With transition-state theory on RPBE with r2SCAN+rVV10's prefactor, we obtain for a single Si adatom on Mo(211) (remark: the same calculation in r2SCAN+rVV10 missed its lab check on barriers) a surface-diffusion hop rate per path, lowest-barrier direction, 25 °C of 4000 s⁻¹, a surface-diffusion hop rate per path, lowest-barrier direction, 100 °C of 270000 s⁻¹, a surface-diffusion hop rate per path, lowest-barrier direction, 250 °C of 3.2e+07 s⁻¹ and a surface-diffusion hop rate per path, lowest-barrier direction, 400 °C of 4.5e+08 s⁻¹.

With transition-state theory on PBEsol with r2SCAN+rVV10's prefactor, we obtain for a single Ti adatom on Ta(110) under 3% of biaxial compression (remark: not checked against measurements; functionals disagree on its spin) a surface-diffusion hop rate per path, lowest-barrier direction, 25 °C of 1.9e+08 s⁻¹, a surface-diffusion hop rate per path, lowest-barrier direction, 100 °C of 1.2e+09 s⁻¹, a surface-diffusion hop rate per path, lowest-barrier direction, 250 °C of 9.7e+09 s⁻¹ and a surface-diffusion hop rate per path, lowest-barrier direction, 400 °C of 3.1e+10 s⁻¹.

With transition-state theory on RPBE with r2SCAN+rVV10's prefactor, we obtain for a lone Fe ad-atom on Au(100) (remark: the same calculation in r2SCAN+rVV10 missed its lab check on barriers) a surface-diffusion hop rate per path, lowest-barrier direction, 25 °C of 0.00010 s⁻¹, a surface-diffusion hop rate per path, lowest-barrier direction, 100 °C of 0.24 s⁻¹, a surface-diffusion hop rate per path, lowest-barrier direction, 250 °C of 1600 s⁻¹ and a surface-diffusion hop rate per path, lowest-barrier direction, 400 °C of 220000 s⁻¹.

Calculations on isolated Al(ads) on biaxially strained Ni(111) (ε = −1.5%, compressive) with transition-state theory on RPBE (remark: not checked against measurements; only a scale, as the barrier is under 3 kT) yield a surface-diffusion hop rate per path, lowest-barrier direction, 25 °C of 2.9e+11 s⁻¹, a surface-diffusion hop rate per path, lowest-barrier direction, 100 °C of 4.5e+11 s⁻¹, a surface-diffusion hop rate per path, lowest-barrier direction, 250 °C of 7.6e+11 s⁻¹ and a surface-diffusion hop rate per path, lowest-barrier direction, 400 °C of 1e+12 s⁻¹.

Calculations on a lone Ge ad-atom on Rh(100) with transition-state theory on PBEsol with r2SCAN+rVV10's prefactor (remark: the same calculation in r2SCAN+rVV10 missed its lab check on barriers) yield a surface-diffusion hop rate per path, lowest-barrier direction, 25 °C of 5.8e-05 s⁻¹, a surface-diffusion hop rate per path, lowest-barrier direction, 100 °C of 0.14 s⁻¹, a surface-diffusion hop rate per path, lowest-barrier direction, 250 °C of 1100 s⁻¹ and a surface-diffusion hop rate per path, lowest-barrier direction, 400 °C of 150000 s⁻¹.

Calculations on a single In adatom on Fe(100) with transition-state theory on RPBE (remark: the same calculation in r2SCAN+rVV10 missed its lab check on barriers) yield a surface-diffusion hop rate per path, lowest-barrier direction, 25 °C of 1.2e+07 s⁻¹, a surface-diffusion hop rate per path, lowest-barrier direction, 100 °C of 1.4e+08 s⁻¹, a surface-diffusion hop rate per path, lowest-barrier direction, 250 °C of 2.4e+09 s⁻¹ and a surface-diffusion hop rate per path, lowest-barrier direction, 400 °C of 1.1e+10 s⁻¹.

Calculations on a single Al adatom on Cu(100) under 1.5% of biaxial compression with transition-state theory on RPBE with r2SCAN+rVV10's prefactor (remark: not checked against measurements) yield a surface-diffusion hop rate per path, lowest-barrier direction, 25 °C of 56000 s⁻¹, a surface-diffusion hop rate per path, lowest-barrier direction, 100 °C of 2.3e+06 s⁻¹, a surface-diffusion hop rate per path, lowest-barrier direction, 250 °C of 1.6e+08 s⁻¹ and a surface-diffusion hop rate per path, lowest-barrier direction, 400 °C of 1.7e+09 s⁻¹.

With transition-state theory on PBEsol with r2SCAN+rVV10's prefactor, we obtain for a single Sn atom adsorbed on monolayer 1T-HfS$_{2}$ (remark: the same calculation in r2SCAN+rVV10 missed its lab check on barriers) a surface-diffusion hop rate per path, lowest-barrier direction, 25 °C of 110000 s⁻¹, a surface-diffusion hop rate per path, lowest-barrier direction, 100 °C of 3.4e+06 s⁻¹, a surface-diffusion hop rate per path, lowest-barrier direction, 250 °C of 1.8e+08 s⁻¹ and a surface-diffusion hop rate per path, lowest-barrier direction, 400 °C of 1.6e+09 s⁻¹.

Calculations on a single Ti atom adsorbed on the Pt(111) surface at a biaxial tensile strain of 3% with transition-state theory on r2SCAN+rVV10 with PBEsol's prefactor (remark: not checked against measurements; the slab's magnetism may be an artefact) yield a surface-diffusion hop rate per path, lowest-barrier direction, 25 °C of 640000 s⁻¹, a surface-diffusion hop rate per path, lowest-barrier direction, 100 °C of 1.5e+07 s⁻¹, a surface-diffusion hop rate per path, lowest-barrier direction, 250 °C of 5.6e+08 s⁻¹ and a surface-diffusion hop rate per path, lowest-barrier direction, 400 °C of 4.1e+09 s⁻¹.

With transition-state theory on rev-vdW-DF2, we obtain for a lone vanadium adatom on a hexagonal BN monolayer (remark: the same calculation in r2SCAN+rVV10 missed its lab check on barriers; the prefactor is assumed, and may be tenfold off) a surface-diffusion hop rate per path, lowest-barrier direction, 25 °C of 2.8e+08 s⁻¹, a surface-diffusion hop rate per path, lowest-barrier direction, 100 °C of 2.6e+09 s⁻¹, a surface-diffusion hop rate per path, lowest-barrier direction, 250 °C of 3.6e+10 s⁻¹ and a surface-diffusion hop rate per path, lowest-barrier direction, 400 °C of 1.7e+11 s⁻¹.

With transition-state theory on rev-vdW-DF2 with r2SCAN+rVV10's prefactor, we obtain for a single Ge adatom on TiN(111), with a full layer of O in the places of the next N (remark: the same calculation in r2SCAN+rVV10 missed its lab check on barriers; an idealized termination) a surface-diffusion hop rate per path, lowest-barrier direction, 25 °C of 2.4e+08 s⁻¹, a surface-diffusion hop rate per path, lowest-barrier direction, 100 °C of 1.6e+09 s⁻¹, a surface-diffusion hop rate per path, lowest-barrier direction, 250 °C of 1.4e+10 s⁻¹ and a surface-diffusion hop rate per path, lowest-barrier direction, 400 °C of 4.8e+10 s⁻¹.

With transition-state theory on HSE06//r2SCAN+rVV10 with r2SCAN+rVV10's prefactor, we obtain for a lone Ni ad-atom directly on InP(110), with no layer in between (remark: the same calculation in r2SCAN+rVV10 missed its lab check on barriers; the adatom is metastable, as it's lower once it enters or rearranges the surface; it lies within the top layers, so is no ordinary adatom) a surface-diffusion hop rate per path, lowest-barrier direction, 25 °C of 1800 s⁻¹, a surface-diffusion hop rate per path, lowest-barrier direction, 100 °C of 140000 s⁻¹, a surface-diffusion hop rate per path, lowest-barrier direction, 250 °C of 1.9e+07 s⁻¹ and a surface-diffusion hop rate per path, lowest-barrier direction, 400 °C of 3e+08 s⁻¹.

Calculations on a single Mn atom adsorbed on monolayer 1T-ZrS$_{2}$ with transition-state theory on rev-vdW-DF2 with r2SCAN+rVV10's prefactor (remark: the same calculation in r2SCAN+rVV10 missed its lab check on barriers; a closer site of lower spin may have been missed) yield a surface-diffusion hop rate per path, lowest-barrier direction, 25 °C of 1.1 s⁻¹, a surface-diffusion hop rate per path, lowest-barrier direction, 100 °C of 360 s⁻¹, a surface-diffusion hop rate per path, lowest-barrier direction, 250 °C of 280000 s⁻¹ and a surface-diffusion hop rate per path, lowest-barrier direction, 400 °C of 1.1e+07 s⁻¹.

Calculations on a single Pt atom adsorbed on monolayer 1T-HfSe$_{2}$ with transition-state theory on PBEsol with r2SCAN+rVV10's prefactor (remark: the same calculation in r2SCAN+rVV10 missed its lab check on barriers) yield a surface-diffusion hop rate per path, lowest-barrier direction, 25 °C of 35 s⁻¹, a surface-diffusion hop rate per path, lowest-barrier direction, 100 °C of 5100 s⁻¹, a surface-diffusion hop rate per path, lowest-barrier direction, 250 °C of 1.5e+06 s⁻¹ and a surface-diffusion hop rate per path, lowest-barrier direction, 400 °C of 3.6e+07 s⁻¹.

Calculations on a single Pb atom adsorbed on monolayer 1T-PtS$_{2}$ with transition-state theory on rev-vdW-DF2 with r2SCAN+rVV10's prefactor (remark: the same calculation in r2SCAN+rVV10 missed its lab check on barriers; only a scale, as the barrier is under 3 kT) yield a surface-diffusion hop rate per path, lowest-barrier direction, 25 °C of 1.3e+11 s⁻¹, a surface-diffusion hop rate per path, lowest-barrier direction, 100 °C of 2.2e+11 s⁻¹, a surface-diffusion hop rate per path, lowest-barrier direction, 250 °C of 3.9e+11 s⁻¹ and a surface-diffusion hop rate per path, lowest-barrier direction, 400 °C of 5.5e+11 s⁻¹.

Calculations on a single Cr adatom on Al(111) with transition-state theory on PBEsol with r2SCAN+rVV10's prefactor (remark: the same calculation in r2SCAN+rVV10 missed its lab check on barriers; only a scale, as the barrier is under 3 kT) yield a surface-diffusion hop rate per path, lowest-barrier direction, 25 °C of 9.7e+11 s⁻¹, a surface-diffusion hop rate per path, lowest-barrier direction, 100 °C of 1.1e+12 s⁻¹, a surface-diffusion hop rate per path, lowest-barrier direction, 250 °C of 1.4e+12 s⁻¹ and a surface-diffusion hop rate per path, lowest-barrier direction, 400 °C of 1.5e+12 s⁻¹.

Calculations on an isolated Cr adatom on graphene with transition-state theory on rev-vdW-DF2 (remark: the same calculation in r2SCAN+rVV10 missed its lab check on barriers; the prefactor is assumed, and may be tenfold off; only a scale, as the barrier is under 3 kT) yield a surface-diffusion hop rate per path, lowest-barrier direction, 25 °C of 4.9e+12 s⁻¹, a surface-diffusion hop rate per path, lowest-barrier direction, 100 °C of 6.5e+12 s⁻¹, a surface-diffusion hop rate per path, lowest-barrier direction, 250 °C of 9.5e+12 s⁻¹ and a surface-diffusion hop rate per path, lowest-barrier direction, 400 °C of 1.3e+13 s⁻¹.

With transition-state theory on r2SCAN+rVV10, we obtain for a single Ti adatom on monolayer WSe2 under 3% of biaxial tension (remark: this method missed its lab check on barriers) a surface-diffusion hop rate per path, lowest-barrier direction, 25 °C of 1.5e+06 s⁻¹, a surface-diffusion hop rate per path, lowest-barrier direction, 100 °C of 3.5e+07 s⁻¹, a surface-diffusion hop rate per path, lowest-barrier direction, 250 °C of 1.3e+09 s⁻¹ and a surface-diffusion hop rate per path, lowest-barrier direction, 400 °C of 1e+10 s⁻¹.

Calculations on a single Co adatom on one layer of pseudomorphic Re on Ru(0001) with transition-state theory on r2SCAN+rVV10 (remark: not checked against measurements; the added element's arrangement is assumed) yield a surface-diffusion hop rate per path, lowest-barrier direction, 25 °C of 8.5e+08 s⁻¹, a surface-diffusion hop rate per path, lowest-barrier direction, 100 °C of 4.3e+09 s⁻¹, a surface-diffusion hop rate per path, lowest-barrier direction, 250 °C of 2.8e+10 s⁻¹ and a surface-diffusion hop rate per path, lowest-barrier direction, 400 °C of 7.7e+10 s⁻¹.

With transition-state theory on RPBE with r2SCAN+rVV10's prefactor, we obtain for a single Au adatom on Ir(111) under 1.5% of biaxial compression (remark: not checked against measurements) a surface-diffusion hop rate per path, lowest-barrier direction, 25 °C of 9e+09 s⁻¹ and a surface-diffusion hop rate per path, lowest-barrier direction, 100 °C of 2.4e+10 s⁻¹.

With transition-state theory on rev-vdW-DF2, we obtain for a single Na adatom on θ-TaN(0001), with a full layer of NH in the places of the next N (remark: the same calculation in r2SCAN+rVV10 missed its lab check on barriers; an idealized termination) a surface-diffusion hop rate per path, lowest-barrier direction, 25 °C of 1.1e+08 s⁻¹, a surface-diffusion hop rate per path, lowest-barrier direction, 100 °C of 9.8e+08 s⁻¹, a surface-diffusion hop rate per path, lowest-barrier direction, 250 °C of 1.2e+10 s⁻¹ and a surface-diffusion hop rate per path, lowest-barrier direction, 400 °C of 4.5e+10 s⁻¹.

With transition-state theory on r2SCAN+rVV10, we obtain for a lone Sn ad-atom on Os(0001) (remark: this method missed its lab check on barriers) a surface-diffusion hop rate per path, lowest-barrier direction, 25 °C of 6e+09 s⁻¹, a surface-diffusion hop rate per path, lowest-barrier direction, 100 °C of 1.8e+10 s⁻¹ and a surface-diffusion hop rate per path, lowest-barrier direction, 250 °C of 6.3e+10 s⁻¹.

Calculations on an adsorbed V monomer on fully F-capped Si(111) (one F per topmost Si) with transition-state theory on r2SCAN+rVV10 (remark: this method missed its lab check on barriers; may depend on the cell and k-mesh; assumes that the spin changes freely along the path; an idealized termination; only a scale, as the barrier is under 3 kT) yield a surface-diffusion hop rate per path, lowest-barrier direction, 400 °C of 3.3e+11 s⁻¹.

With transition-state theory on PBEsol with r2SCAN+rVV10's prefactor, we obtain for a lone Cu ad-atom on Re(0001) (remark: the same calculation in r2SCAN+rVV10 missed its lab check on barriers) a surface-diffusion hop rate per path, lowest-barrier direction, 25 °C of 9.5e+08 s⁻¹, a surface-diffusion hop rate per path, lowest-barrier direction, 100 °C of 4.6e+09 s⁻¹, a surface-diffusion hop rate per path, lowest-barrier direction, 250 °C of 2.8e+10 s⁻¹ and a surface-diffusion hop rate per path, lowest-barrier direction, 400 °C of 7.4e+10 s⁻¹.

Calculations on a lone Fe ad-atom directly on GaN(10$\bar{1}$0), with no layer in between with transition-state theory on HSE06//r2SCAN+rVV10 with r2SCAN+rVV10's prefactor (remark: the same calculation in r2SCAN+rVV10 missed its lab check on barriers; the adatom is metastable, as it's lower once it enters or rearranges the surface) yield a surface-diffusion hop rate per path, lowest-barrier direction, 25 °C of 1400 s⁻¹, a surface-diffusion hop rate per path, lowest-barrier direction, 100 °C of 100000 s⁻¹, a surface-diffusion hop rate per path, lowest-barrier direction, 250 °C of 1.4e+07 s⁻¹ and a surface-diffusion hop rate per path, lowest-barrier direction, 400 °C of 2.1e+08 s⁻¹.

Calculations on a single Ta atom adsorbed on the W(110) surface at a biaxial tensile strain of 3% with transition-state theory on r2SCAN+rVV10 (remark: not checked against measurements) yield a surface-diffusion hop rate per path, lowest-barrier direction, 25 °C of 0.047 s⁻¹, a surface-diffusion hop rate per path, lowest-barrier direction, 100 °C of 24 s⁻¹, a surface-diffusion hop rate per path, lowest-barrier direction, 250 °C of 29000 s⁻¹ and a surface-diffusion hop rate per path, lowest-barrier direction, 400 °C of 1.5e+06 s⁻¹.

With transition-state theory on RPBE with PBEsol's prefactor, we obtain for a lone Ge ad-atom on Zr(0001) (remark: the same calculation in r2SCAN+rVV10 missed its lab check on barriers; the program warned about an electronic state; the slab's magnetism may be an artefact; only a scale, as the barrier is under 3 kT) a surface-diffusion hop rate per path, lowest-barrier direction, 250 °C of 3.9e+11 s⁻¹ and a surface-diffusion hop rate per path, lowest-barrier direction, 400 °C of 6.4e+11 s⁻¹.

Calculations on Ni/β-Si$_{3}$N$_{4}$(0001) (single adatom, clean surface) with transition-state theory on PBEsol with r2SCAN+rVV10's prefactor (remark: the same calculation in r2SCAN+rVV10 missed its lab check on barriers; functionals disagree on its spin; the surface is metastable, as it has a lower form) yield a surface-diffusion hop rate per path, lowest-barrier direction, 25 °C of 5.5e-18 s⁻¹, a surface-diffusion hop rate per path, lowest-barrier direction, 100 °C of 5.8e-12 s⁻¹, a surface-diffusion hop rate per path, lowest-barrier direction, 250 °C of 4.2e-05 s⁻¹ and a surface-diffusion hop rate per path, lowest-barrier direction, 400 °C of 0.27 s⁻¹.

With transition-state theory on r2SCAN+rVV10 with rev-vdW-DF2's prefactor, we obtain for a lone Pt ad-atom directly on RuO$_{2}$(110), with no layer in between (remark: this method missed its lab check on barriers; the slab's magnetism may be an artefact) a surface-diffusion hop rate per path, lowest-barrier direction, 25 °C of 3.4 s⁻¹, a surface-diffusion hop rate per path, lowest-barrier direction, 100 °C of 960 s⁻¹, a surface-diffusion hop rate per path, lowest-barrier direction, 250 °C of 590000 s⁻¹ and a surface-diffusion hop rate per path, lowest-barrier direction, 400 °C of 2.1e+07 s⁻¹.

With transition-state theory on RPBE with rev-vdW-DF2's prefactor, we obtain for a single Fe adatom on bare tetragonal W2N(001), of the β-Mo2N type (remark: the same calculation in r2SCAN+rVV10 missed its lab check on barriers; the adatom is only metastable, as it can enter the surface; the adatom is metastable, as it's lower once it enters or rearranges the surface; the surface is metastable, as it has a lower form) a surface-diffusion hop rate per path, lowest-barrier direction, 25 °C of 0.0014 s⁻¹, a surface-diffusion hop rate per path, lowest-barrier direction, 100 °C of 1.8 s⁻¹, a surface-diffusion hop rate per path, lowest-barrier direction, 250 °C of 6200 s⁻¹ and a surface-diffusion hop rate per path, lowest-barrier direction, 400 °C of 570000 s⁻¹.

With transition-state theory on rev-vdW-DF2 with r2SCAN+rVV10's prefactor, we obtain for a single F adatom on bare NiAl(110) (remark: the same calculation in r2SCAN+rVV10 missed its lab check on barriers) a surface-diffusion hop rate per path, lowest-barrier direction, 25 °C of 7.5e+10 s⁻¹.

With transition-state theory on r2SCAN+rVV10, we obtain for an individual germanium atom on otherwise adsorbate-free NiSi(010) (Pnma indexing, smallest lattice constant b) (remark: this method missed its lab check on barriers; probably depends on the cell's size; the thin slab distorts; the surface is metastable, as it has a lower form) a surface-diffusion hop rate per path, lowest-barrier direction, 25 °C of 0.13 s⁻¹, a surface-diffusion hop rate per path, lowest-barrier direction, 100 °C of 66 s⁻¹, a surface-diffusion hop rate per path, lowest-barrier direction, 250 °C of 77000 s⁻¹ and a surface-diffusion hop rate per path, lowest-barrier direction, 400 °C of 3.9e+06 s⁻¹.